First-principles data

| Crystal | System | Functional | Result |
|---|---|---|---|
| third transition state in the aqueous cleavage of the Si-O bond of SiF3-OSi(CH3)3 (a cluster model of a silylated oxide or low-k film) by F⁻ | 3 further explicit waters, etchant at 1 mol/L, associative path; at this point: 3 H transfers | B3LYP-D4/C-PCM | r(Si–O_leaving) 1.773 Å; magnitude of the imaginary wavenumber 677 cm⁻¹ |
| first intermediate in the aqueous cleavage of the Si-O bond of Si(OSiH3)F2-OSiH3 (a cluster model of SiO2) by HF2⁻ with NH4⁺ | 3 further explicit waters, etchant at 1 mol/L, its parts already together, associative path; at this point: adduct | B3LYP-D4/C-PCM | r(Si–O_leaving) 1.669 Å |
| the first transition state in the aqueous cleavage of the Si-O bond of Si(OH)2F-OSiH3 (a cluster model of SiO2) by H3PO4 with H3O⁺ | 3 further explicit waters, etchant at 1 mol/L, its parts already together, associative path; at this point: Si-O forms | B3LYP-D4/C-PCM | r(Si–O_leaving) 1.621 Å; magnitude of the imaginary wavenumber 133 cm⁻¹; incipient Si–O bond length 2.240 Å; attack angle relative to the bond to the leaving group 82 deg |
| third intermediate in the aqueous cleavage of the Si-O bond of Si(OSi(OH)3)2F-OSi(OH)3 (a cluster model of SiO2) by water | 3 further explicit waters, in pure water, associative path; at this point: adduct | B3LYP-D4/C-PCM | r(Si–O_leaving) 2.008 Å |
| third transition state in the aqueous cleavage of the Si-O bond of SiF2-O in the ring SiF2O(SiH2O)4 (a cluster model of SiO2) by F⁻ | 3 further explicit waters, etchant at 1 mol/L, associative path; at this point: 3 H transfers | B3LYP-D4/C-PCM | r(Si–O_leaving) 1.815 Å; magnitude of the imaginary wavenumber 403 cm⁻¹ |
| second transition state in the aqueous cleavage of the Si-O bond of Si(OH)3-OSn(OH)3 (a cluster model of a silicate of Sn) by water (helped by H3PO4) | 3 further explicit waters, etchant at 1 mol/L, associative path; at this point: H transfer | B3LYP-D4/C-PCM | r(Si–O_leaving) 1.668 Å; magnitude of the imaginary wavenumber 600 cm⁻¹ |
| first transition state in the aqueous cleavage of the Si-O bond of Si(OPO(OH)2)(OSiH3)2-OSiH3 (a cluster model of SiO2) by F⁻ | 3 further explicit waters, etchant at 1 mol/L, associative path; at this point: Si-F forms and H transfer | B3LYP-D4/C-PCM | r(Si–O_leaving) 1.678 Å; magnitude of the imaginary wavenumber 164 cm⁻¹; incipient Si–F bond length 2.181 Å; attack angle relative to the bond to the leaving group 179 deg |
| first transition state in the aqueous cleavage of the Si-O bond of Si(NH2)3-OSiH3 (a cluster model of silicon oxynitride) by OH⁻ | 3 further explicit waters, etchant at 1 mol/L, associative path; at this point: Si-O forms and H transfer | B3LYP-D4/C-PCM | r(Si–O_leaving) 1.695 Å; magnitude of the imaginary wavenumber 138 cm⁻¹; incipient Si–O bond length 2.348 Å; attack angle relative to the bond to the leaving group 179 deg |
| third transition state in the aqueous cleavage of the Si-O bond of Si(OH)2-O in the ring Si(OH)2O(SiH2O) (a cluster model of strained SiO2) by water | 3 further explicit waters, in pure water, associative path; at this point: Si-O breaks | B3LYP-D4/C-PCM | r(Si–O_leaving) 2.259 Å; magnitude of the imaginary wavenumber 184 cm⁻¹ |
| third intermediate in the aqueous cleavage of the Si-O bond of SiF3-OH by H3PO4 | 3 further explicit waters, etchant at 1 mol/L, associative path; at this point: adduct | B3LYP-D4/C-PCM | r(Si–O_leaving) 1.838 Å |
| first intermediate in the aqueous cleavage of the Si-O bond of SiF3-OSi(NH2)3 (a cluster model of silicon oxynitride) by F⁻ | 3 further explicit waters, etchant at 1 mol/L, associative path; at this point: adduct | B3LYP-D4/C-PCM | r(Si–O_leaving) 1.633 Å |
| second transition state in the aqueous cleavage of the Si-O bond of SiF3-OPO(OH)2 (a cluster model of phosphosilicate glass) by water (helped by H3PO4) | 3 further explicit waters, etchant at 1 mol/L, associative path; at this point: H transfer | B3LYP-D4/C-PCM | r(Si–O_leaving) 1.665 Å; magnitude of the imaginary wavenumber 462 cm⁻¹ |
| aqueous Si(CH3)2-O in the ring Si(CH3)2O(SiH2O)2 | unreacted, with the bond to be attacked shown as a dash | B3LYP-D4/C-PCM | r(Si–O_leaving) 1.667 Å |
| sixth transition state in the aqueous cleavage of the Si-O bond of Si(NH2)3-OSiH3 (a cluster model of silicon oxynitride) by HF with H3O⁺ | 3 further explicit waters, etchant at 1 mol/L, its parts already together, associative path; at this point: Si-O breaks | B3LYP-D4/C-PCM | r(Si–O_leaving) 2.815 Å; magnitude of the imaginary wavenumber 62 cm⁻¹ |
| third saddle point along the reaction coordinate for Si–O cleavage by HF₂⁻ in water (SiO₂ modeled as a Si(OH)F₂-OSiH₃ cluster) | 2 further explicit waters, etchant at 1 mol/L, associative path; at this point: 3 H transfers | B3LYP-D4/C-PCM | r(Si–O_leaving) 1.792 Å; magnitude of the imaginary wavenumber 446 cm⁻¹ |
| gas-phase reaction Si(CH3)3(OCH3) + Si(OH)(NH2)3 → Si(CH3)3(OSi(NH2)3) + CH3OH | second reactant: a molecular model of a silanol on nitride; surface modeled: silicon nitride | ωB97X-D3(BJ) | Si–O internuclear separation for the new bond in the first-listed product 1.65 Å; Si-O Mayer BO (bond formed, product 1) 1.10; Hirshfeld partial charge on Si at the reaction center of the first product 0.45 e; newly formed H–O bond distance in product 2 0.96 Å; H–O Mayer bond order in the second product (new bond) 0.98 |